Simulation summary

1. θ-CuAl<sub>2</sub> (112)[1-10] symmetric tilt grain boundary with Sn replacing Al, 1.21 solute atoms per nm²: DFT-r2SCAN (remark: may include another fault beside the boundary; a lower structure may exist) nearest-neighbor Sn-Cu distance (shortest) 2.57 angstrom, nearest-neighbor Sn-Al distance (shortest) 2.75 angstrom, grain boundary expansion relative to the clean boundary, measured along the boundary normal 0.08 angstrom